DFT results

Within DFT-r2SCAN, the lanthanum tantalum oxide LaTaO4 (space group C2/c, No. 15) is found to have a Voigt–Reuss–Hill shear modulus of 61.27 GPa, an E_Hill of 160.2 GPa, a Poisson's ratio (Voigt–Reuss–Hill average) of 0.308, a longitudinal wave velocity of the polycrystalline aggregate of 5.356 km s⁻¹, a transverse sound velocity vt of the polycrystalline aggregate of 2.823 km s⁻¹ and a θD from the mean sound velocity of 391.6 K.

intermetallic Pd4Ag3 (space group Immm, No. 71) was studied in SevenNet-l3i5 (machine-learned potential), where its Voigt–Reuss–Hill shear modulus equals 42.70 GPa, its E_Hill equals 116.0 GPa, its Poisson's ratio (Voigt–Reuss–Hill average) equals 0.358, its longitudinal wave velocity of the polycrystalline aggregate equals 4.233 km s⁻¹, its transverse sound velocity vt of the polycrystalline aggregate equals 1.988 km s⁻¹ and its θD from the mean sound velocity equals 261.9 K.

Within MACE-MPA-0 (machine-learned potential), Cs2MnCl4Br2 (space group I4/mmm) is found to have a Voigt–Reuss–Hill shear modulus of 4.82 GPa, an E_Hill of 11.39 GPa, an elastic constant C11 of 13.99 GPa, an elastic constant C12 of 2.25 GPa, an elastic constant C13 of 1.90 GPa and an elastic constant C33 of 13.55 GPa.

Within DFT-r2SCAN, the cesium palladium hydride Cs2PdH6 (space group Fm-3m, No. 225) is found to have a Voigt–Reuss–Hill shear modulus of 5.37 GPa, an E_Hill of 14.18 GPa, an elastic constant C11 of 20.16 GPa, an elastic constant C12 of 9.74 GPa, an elastic constant C44 of 5.47 GPa and a Poisson's ratio (Voigt–Reuss–Hill average) of 0.321.

Within DFT-PBEsol, TiMnPtAl (space group F-43m) is found to have a Voigt–Reuss–Hill shear modulus of 109.2 GPa, an E_Hill of 279.3 GPa, an elastic constant C11 of 354.0 GPa, an elastic constant C12 of 138.9 GPa and an elastic constant C44 of 110.3 GPa.

Within SevenNet-0 (machine-learned potential), intermetallic MnFe2Co3Ni4 (space group Pmm2, No. 25) is found to have a Voigt–Reuss–Hill shear modulus of 63.27 GPa, an E_Hill of 170.4 GPa, a max. Γ phonon freq. (computed cell) of 277.5 cm^-1, a mixing energy relative to MnFe5Ni4 and MnCo5Ni4 in the Pmmm structure of 2.079 meV per atom, a Poisson's ratio (Voigt–Reuss–Hill average) of 0.347 and a longitudinal wave velocity of the polycrystalline aggregate of 5.501 km s⁻¹.

LaAuAsH (space group P3m1, No. 156) was studied in DFT-PBEsol, where its Voigt–Reuss–Hill shear modulus equals 48.54 GPa, its E_Hill equals 123.2 GPa, its elastic constant C11 equals 189.1 GPa, its elastic constant C12 equals 67.84 GPa, its elastic constant C13 equals 54.72 GPa and its elastic constant C33 equals 105.8 GPa.

Within MACE-MPA-0 (machine-learned potential), Al5PAsSb3 (space group R3m, No. 160) is found to have a Voigt–Reuss–Hill shear modulus of 27.34 GPa, an E_Hill of 71.45 GPa, an elastic constant C11 of 101.6 GPa, an elastic constant C12 of 41.74 GPa, an elastic constant C13 of 38.41 GPa and an elastic constant C33 of 113.9 GPa.